DFT results

Q: What does transition-state theory on rev-vdW-DF2//r²SCAN+rVV10 give for the reaction O-[C4H12NSi]* + MoO2Br2 → O-MoOBr2(O[C4H12NSi])* at a full inhibitor layer of bis(dimethylamino)dimethylsilane (bound by SiMe2(NMe2)2 + H* → SiC4H12N* + C2H7N; 2.1 per nm²) on amorphous SiO2 with 4.1 OH per 100 Å² of surface (1.45 nm² cell, gas at 10 Pa) (remark: not checked against measurements; one patch of a glass that a learned potential made; the slab has a lower form; with estimated vibrations)?
A: The lg(k/s⁻¹) for the reaction starting from the adsorbed state, 400 °C is -1.0.